O as an interstitial at the interface of NiSi(001) on Si(001) (1.12×10¹⁴ per cm²) was studied in r2SCAN (remark: another sort of site lies lower; an idealized interface; this method failed its lab check), where its electron injection barrier at the contact equals 0.68 eV and its Schottky barrier height to p-type material, φBp equals 0.10 eV.
Pm-3m HoMg(100) on P-43m Cu3TaTe4(100) was studied in r2SCAN+rVV10 with HSE06 band edges (remark: this method failed a lab check: a barrier's change between two metals on one substrate; 4f levels left out), where its n-type Schottky barrier height equals 0.67 eV and its p-type Schottky barrier height equals 0.96 eV.
Within r2SCAN with HSE06 band edges, Cr3Si on BAs(001) (remark: this method failed a lab check: a barrier's change between two contacts on one III–V crystal; this method failed a lab check: a barrier's change between two nitrides or other such compounds on Si or Ge) is found to have an n-type Schottky barrier height of 1.19 eV and a p-type Schottky barrier height of 0.57 eV.
Within r2SCAN+rVV10 with HSE06 band edges, the zirconium carbide (100)–monolayer α-In₂Se₃ (octahedral indium down) interface (remark: this method failed a lab check: a barrier's change between two contacts, against spectra) is found to have an n-type Schottky barrier height of -0.522 eV and a p-type Schottky barrier height of 2.06 eV.